{"formula": "InAl3P3As", "sg": "P3m1", "xc": "r2SCAN+rVV10", "remark": "doubtful: it includes the strain energy of another functional's geometry", "formation enthalpy [eV per atom]": -0.6}